DFT results

At the PBEsol on HSE06 geometries level, an O vacancy (charge +2; 3.5 Å into the amorphous HfO2 from the SiO2/HfO2 interface nearest the channel's upper face; nearest its centre are O at 0.3 Å, Hf at 2.1 Å and Hf at 2.2 Å) in a stack of HfO₂/SiO₂ (IL)/Si(001) (remark: atoms' shifts narrowly missed their lab check; one small model of the interface; atoms move off their sites; the defect has rebonded away from its first site) shows a defect-induced Hf 4f BE shift in the initial-state approximation (one atom, 3.3 Å from the defect center) of 0.17 eV, a defect-induced O 1s BE shift in the initial-state approximation (one atom, 3.4 Å from the defect center) of 0.06 eV, a defect-induced O 1s BE shift in the initial-state approximation (one atom, 3.5 Å from the defect center) of 1.07 eV, a defect-induced O 1s BE shift in the initial-state approximation (one atom, 3.6 Å from the defect center) of 0.41 eV and a defect-induced Hf 4f BE shift in the initial-state approximation (one atom, 3.7 Å from the defect center) of 0.02 eV.